First-principles data

Crystal; Space group; Method; Result
Ta4Nb5W; P4/mmm; r2SCAN; "states at Fermi level with spin-orbit coupling 1.24 per eV per atom; cohesive energy with spin-orbit coupling 6.94 eV/atom"
Nb2PtSe2S4; C2/m; r2SCAN+rVV10; states at Fermi level with spin-orbit coupling 0.14 per eV per atom